OH-terminated m-ZrO₂(1̄11) (4.5 bridging OH nm⁻²), surface Zr atom (bonded to 6 O, and to N of the adsorbate; 1.3 Å below the adsorbate-free surface's top heavy atom) beside intact adsorbed BuNH2, coverage 0.75 per nm² by r²SCAN ΔSCF on r²SCAN+rVV10 geometries (remark: its lab check passed, but had no case like this; a bond of the surface opens; less sure for a transition metal in a compound) -> core-level Zr 3d5/2 binding-energy shift (relative to the substrate's own line) 0.20 eV, initial-state part of the Zr 3d5/2 shift (relative to the substrate's own line) 0.15 eV, final-state (screening) part of the Zr 3d5/2 shift (relative to the substrate's own line) 0.05 eV
(CH₃)₂NNH₂/Rh(111) with 1.9 acac nm⁻² preadsorbed, 1.57 nm² cell, acac: acetylacetonate by RPBE//rev-vdW-DF2 (remark: the same calculation in rev-vdW-DF2 missed its lab check on clean surfaces) -> adsorption energy (negative if bound) -0.10 eV
zero-bias junction of FE HfO₂(001) (Pca2_1) with Ti-terminated TiN(111) on both sides, 8 cation planes thick, rock-salt TiN strained to fit the film, abrupt single-domain model, polarization counted from cubic fluorite, with 1/2 O removed and 1/2 N added for each outermost cation at its top interface by r²SCAN+rVV10 (remark: not checked against measurements) -> energy difference between the polarities (polarized up minus down) -0.08 J/m², voltage on the top electrode that makes both polarities equally stable (to first order) 0.08 V
the aqueous cleavage of the Si-O bond of Si(OSiH3)(CH3)2-OSiH3 (a cluster model of a low-k organosilicate) by HF2⁻ with NH4⁺, 3 further explicit waters, etchant at 1 mol/L, its parts already together, an alternative to the lowest path found, associative path by r²SCAN-D4/SMD//B3LYP-D4 (remark: this method missed its lab check) -> Gibbs energy barrier at 25 °C (largest rise from the reactants or any minimum reached first) 82.5 kJ/mol
dissociation of adsorbed SiF₃ into adsorbed SiF₂ and F on Mo/Si-terminated tetragonal MoSi₂(110) by r²SCAN+rVV10//rev-vdW-DF2 (remark: the same calculation in rev-vdW-DF2 missed its lab check) -> activation barrier from the adsorbed reactant 0.80 eV
β-Si₃N₄ in No. 176, defect pair of substitutional Ti on the Si site and a Si antisite on the N site (Ti_Si–Si_N), in its lowest form at each charge by r²SCAN (remark: not checked against measurements) -> relaxation volume (charge +1, Fermi level at the valence band top) 18.2 Å³, relaxation volume (charge +1, Fermi level at the conduction band bottom) 20.5 Å³, slope of the formation energy with tensile biaxial strain in the (001) plane (charge +1, Fermi level at the valence band top) -620 meV/%, slope of the formation energy with tensile strain under uniaxial stress along [100] (charge +1, Fermi level at the valence band top, minimum over orientations) -314 meV/%, slope of the formation energy with tensile strain under uniaxial stress along [100] (charge +1, Fermi level at the valence band top, maximum over orientations) -84 meV/%
Pt(CH₃)₂(CO)₂* scission to Pt(CH₂)(CH₃)(CO)₂* + H* on Si-terminated PtSi (011) (axis convention b < a < c) precovered by 5.7 Cl nm⁻², 1.58 nm² cell by rev-vdW-DF2 (remark: this method missed its lab check on clean surfaces' barriers; the surface itself rearranges; it binds differently on the clean surface) -> energy of the transition state less that on the clean surface, both relative to the gas 1.95 eV
Si, defect pair of C in an interstitial position and N on a lattice site (Cᵢ–N_Si), net spin 1 μB at charge 0 and 0 μB at charge -1 by HSE06 -> transition level above valence band (0/-1) 0.98 eV, transition level below conduction band (0/-1) 0.16 eV
interstitial C in the subsurface of Al-terminated Al₃Ti(110), 1.4 C atoms/nm², most stable site up to 2.15 Å deep by rev-vdW-DF2 -> height of C above the clean surface's top atoms -2.56 Å, distance from C to the nearest Al 2.02 Å, distance from C to the nearest Ti 2.02 Å, Bader charge of C -2.69 e
interstitial O near the HfSiO₄/Si(001) interface, 0.5 Å into the Si from interface 2, the lower (001) face of Si against HfSiO4, bonded to 3 Si at charge +2, bonded to 2 Si at charge -2 by HISS (remark: one site in one model; shallow levels aren't counted) -> stable charge across the gap of Si 0.00 e
amorphous mixed oxide of indium, gallium and zinc in the atomic proportions 1:1:2, Ga atom (bonded to 4 O; 3.57 Å from the defect) at an O vacancy with one H 3.1 Å away (charge -1; as H on metal; the missing O was bonded to 2 Ga and 1 Zn; the metals nearest to the vacant site are In at 1.8 Å, Zn at 2.1 Å, Ga at 2.7 Å, In at 3.0 Å and Ga at 3.1 Å) by r²SCAN (remark: not checked against measurements; a learned potential made the glass; it may ionize in a larger cell; metals trap two of the electrons, and in HSE06 such forms are almost never as stable as charge +1; without the cell's charged background, about 0.2 eV higher per unit of positive charge; with the core hole its sign may differ) -> initial-state Ga 1s binding-energy shift (relative to its element's mean in the defect-free film) 0.11 eV, initial-state Ga 1s binding-energy shift (relative to the same atom without the defect) 0.08 eV
Si₂H₆* → SiH₃SiH₂* + H* over Si-terminated Mo₃Si(110) in the presence of 3.7 PF₃ per nm², 1.35 nm² cell by optB88-vdW//rev-vdW-DF2 (remark: the same calculation in rev-vdW-DF2 missed its lab check on clean surfaces' barriers; the layer rearranges into a higher form than its reference, and a lower one may exist) -> activation barrier from the adsorbed reactant 0.13 eV, reverse activation barrier from the separately adsorbed products 0.52 eV, energy of the transition state relative to the gas-phase reactant -0.74 eV, energy of the transition state less that on the clean surface, both relative to the gas 0.51 eV
adsorbate-free Mo(110), band of the skeletal bend at C bonded to two C, Mo and N (mixed with the Mo-C stretch of C bonded to two C, Mo and N; the highest in wavenumber of 3 such; one mode per cell) at the reacting site after the step aniline → NHPh* + H* (aniline dissociates at a bond to H), 1.1 nm² cell by r²SCAN+rVV10 (remark: not checked against measurements; the product may have lower forms) -> infrared intensity (per cell, field normal to the surface) 0.1 km/mol
TaN in No. 189, Mo impurity, rich limits set by the pure elements or spontaneous vacancies, ignoring other compounds by RPBE on r²SCAN geometries (remark: the same calculation in r2SCAN missed its lab check; may not be converged with the cell's size; this route is in doubt) -> equilibrium activation energy of diffusion by Ta vacancies, from its most stable site (Ta-rich) 5.97 eV, equilibrium activation energy of diffusion by Ta vacancies, from its most stable site (N-rich) 4.00 eV
adsorbed Sb6 cluster on the basal plane of monolayer 1T-HfS₂, lowest heaped or upright form by r²SCAN+rVV10 -> shortest Sb-Sb distance within the cluster 2.85 Å, shortest distance to a surface S atom 3.60 Å, net Bader charge on the cluster 0.17 e, net Hirshfeld spin moment on the cluster 0.0 μB, adhesion energy against the free cluster frozen in this shape (positive if bound) 0.79 eV
Rh(CH₂CHCH₂)(CO)₂* dissociation to Rh(CH₂CHCH)(CO)₂* and H* on the Al/Rh-terminated RhAl(110) surface at a preadsorbed Al coverage of 15.8 nm⁻², 1.01 nm² cell by harmonic transition-state theory on optB88-vdW//rev-vdW-DF2 (remark: the same calculation in rev-vdW-DF2 missed its lab check on clean surfaces' barriers; the surface itself rearranges; may be too fast, as any rise to the separated fragments isn't counted) -> log10 of the forward rate constant in s⁻¹ (200 °C) -6.8, log10 of the forward rate constant in s⁻¹ (300 °C) -3.3, log10 of the forward rate constant in s⁻¹ (400 °C) -0.9, log10 of the reaction probability per collision from the gas (300 °C) -2.5
amorphous mixed oxide of indium, gallium and zinc in the atomic proportions 1:3:2, O atom (neighbours Ga at 1.88 Å (which has 5 O), Ga at 2.01 Å (5 O), Ga at 2.03 Å (5 O), Zn at 2.18 Å (5 O)), defect-free, quenched sample 7, 1 eV broadening, energy scale calibrated to ZnO's measured peak by r²SCAN with a full core hole (remark: such values missed their lab check; a learned potential made the glass) -> onset of the O K-edge absorption (where the cross-section reaches 0.25 Mb) 532.83 eV, centroid of the O K-edge absorption (over 528 to 548 eV) 539.00 eV, peak energy of the O K-edge absorption (1st of 2 peaks) 534.5 eV, peak energy of the O K-edge absorption (2nd of 2 peaks) 540.2 eV
CuAu-type In₀.₅Ga₀.₅As, substitutional Fe on the Ga site (Fe_Ga), an ordered alloy, in its lowest form at each charge by HSE06 (remark: not checked against measurements) -> relaxation volume (charge 0) -0.9 Å³, slope of the formation energy with tensile biaxial strain in the (001) plane (charge 0) -7 meV/%, slope of the formation energy with tensile strain under uniaxial stress along [100] of the tetragonal cell (charge 0) -3 meV/%
amorphous SiBCN with 8% H (modelled as Si28B24N54C8H10), one Xe atom by transition-state theory on rev-vdW-DF2 on r²SCAN+rVV10 geometries (remark: not checked against measurements; the glass is a bond-switching model; uncertain by an order of magnitude or more; a real film may be far more permeable; in some cells what the saddle joins is unconfirmed, or a structure isn't fully relaxed, or the barrier is only a lower bound for its path, or one of the path's saddles is unconfirmed, so the barrier may be too low) -> log10 of the permeability in mol/(m s Pa) (dilute gas, 25 °C, median over 5 cells) -71.3, log10 of the permeability in mol/(m s Pa) (dilute gas, 200 °C, median over 5 cells) -50.3, log10 of the permeability in mol/(m s Pa) (dilute gas, 400 °C, median over 5 cells) -39.7
intermediate in the gas-phase exchange of ligands between Rh(CH₂CHCH₂)(CO)₂ and GeH₄ to give RhH(CO)₂ and GeH₃CH₂CHCH₂, singlet, whose only reacting bonds are the old Rh-C and the new Rh-H by ωB97M-V//ωB97X-D3(BJ) (remark: not checked against measurements) -> enthalpy at 298 K relative to the separated reactants -21.7 kJ/mol
HfO₂ + 3.12 at.% Sc + 3.12 at.% P (cation basis), orthorhombic Pbca, antipolar, stress-free, one quasi-random Hf30ScPO64 cell by LDA (remark: not checked against measurements) -> energy relative to the polar Pca21 phase -5.1 meV per formula unit
monoclinic HfO₂ in No. 14, defect pair of substitutional Nb on the Hf site and substitutional Ca on the Hf site (Nb_Hf–Ca_Hf), in its lowest form at each charge by HSE06 (remark: the pair may not be bound; the supercell may bias an open shell's anisotropy; not checked against measurements) -> change in formation energy at a hydrostatic volume change of -1.5% (charge -3, Fermi level at the valence band top) 247 meV, change in formation energy at a hydrostatic volume change of +1.5% (charge -3, Fermi level at the valence band top) -206 meV, change in formation energy at -2% biaxial strain in the (001) plane (charge -3, Fermi level at the valence band top) 618 meV, change in formation energy at +2% biaxial strain in the (001) plane (charge -3, Fermi level at the valence band top) -530 meV, change in formation energy at -1% strain under uniaxial stress along [100] (charge -3, Fermi level at the valence band top) 180 meV, change in formation energy at +1% strain under uniaxial stress along [100] (charge -3, Fermi level at the valence band top) -181 meV
Ge at the Σ11 (113)[1-10] symmetric tilt grain boundary in fcc Cu, one solute atom per 0.85 nm² by RPBE (remark: the same calculation in r2SCAN missed its lab check) -> segregation energy from a substitutional site in bulk Cu (negative if bound) (most stable site) -0.12 eV
amorphous In-Zn-O with In:Zn = 1:3, Zn atom (bonded to 3 O and 1 H; to 4 O without the defect; 1.78 Å from the defect) at an O vacancy holding one H (charge +1; as H on metal; the missing O was bonded to 1 In and 3 Zn; nearest metals Zn at 2.0 Å, Zn at 2.1 Å, In at 2.4 Å, Zn at 2.8 Å and Zn at 3.4 Å) by LAK on r²SCAN geometries (remark: such values missed their lab check; a learned potential made the glass) -> quadrupole coupling C_Q of ⁶⁷Zn 51.8 MHz
PdSi in No. 62, unsupported 0.84-nm-thick nanosheet with (100) faces, made, 12 atomic layers, both faces Si-terminated and cut 0.97 Å above the next Pd layer, 300 K, current along [010] by RPBE on rescaled r²SCAN geometries (remark: not checked against measurements) -> ballistic conductance per width (Fermi level shifted by -0.2 eV) 6.07 G₀/nm, ballistic conductance per width (Fermi level shifted by -0.1 eV) 5.26 G₀/nm, ballistic conductance per width (Fermi level shifted by +0.1 eV) 5.18 G₀/nm, ballistic conductance per width (Fermi level shifted by +0.2 eV) 5.09 G₀/nm
tetragonal (P42/nmc) ZrO2 with La on 3.12% of the cation sites and V on 3.12% of the cation sites, stress-free, one quasi-random Zr30LaVO64 cell by PBEsol (remark: not checked against measurements) -> shortest edge of the pseudocubic cell 5.085 Å, middle edge of the pseudocubic cell 5.094 Å, longest edge of the pseudocubic cell 5.193 Å
ordered Hf₀.₅Zr₀.₅O₂ in No. 7, defect pair of substitutional Ti on the Hf site and substitutional Ga on the Hf site (Ti_Hf–Ga_Hf), polar orthorhombic phase, Hf and Zr in alternate (001) planes, charge -1, atom: O with 1 Ti at 1.80 Å, 1 Zr at 2.19 Å and 1 Ga at 2.35 Å, 1.8 Å from the defect by HSE06 ΔSCF on r²SCAN geometries (remark: such values missed their lab check) -> core-level O 1s binding-energy shift (relative to the same site in the perfect crystal) -0.31 eV, core-level O 1s binding-energy shift (relative to the mean over O's sites in the perfect crystal) -0.55 eV
AlAs, Al vacancy (V_Al), net spin 1 μB at charge -2 and 0 μB at charge -3 by HSE06 (remark: such barriers missed their lab check, and real ones can be far lower) -> classical capture barrier from the configuration-coordinate curves (electron capture at charge -2) 0.09 eV, Marcus capture barrier (electron capture at charge -2) 0.13 eV, Marcus capture barrier (hole capture at charge -3) 0.86 eV
H interstitial in amorphous In-Sn-O (In:Sn = 5:1), 155-atom sample no. 5 by r²SCAN (remark: a learned potential made the glass; not checked against measurements) -> mean energy over all O sites, relative to the most stable form found (charge +1) 0.84 eV, standard deviation of the energy over all O sites (charge +1) 0.34 eV
Ni atom dissolved interstitially in amorphous Hf₂Si₂O₅N₂, charge -1, mean over cells' lowest sites by r²SCAN (remark: a learned potential made the glass) -> Bader charge of Ni -0.17 e, net spin moment 1 μB
sublimation 1/2 Ga2(C2H6NO)2(Et)4(s) → GaC6H16NO(g) (C2H6NO has SMILES NCC[O-]), molecular crystal, space group P21/c, 2 formula units per primitive cell, hypothetical packing copied from the Al analogue by r²SCAN-D4//rev-vdW-DF2 (remark: the same calculation in rev-vdW-DF2 missed its lab check on differences between like compounds; the molecule's bonding changes as it leaves the crystal) -> static sublimation energy (no vibrations) 116.8 kJ/mol, sublimation enthalpy at 298 K 112.6 kJ/mol
Hf replacing Si near the interface of HfO₂ on Si(001), 0.4 Å into the amorphous HfO2 from interface 2, the lower (001) face of Si against HfO2, at a site bonded to 2 O + 2 Si by r²SCAN (remark: one site in one model; one charge is only metastable; includes a wider rearrangement of the stack; not converged with the cell's size; the same calculation in HSE06 missed its lab check) -> transition level above valence band of Si (+2/+1) -0.19 eV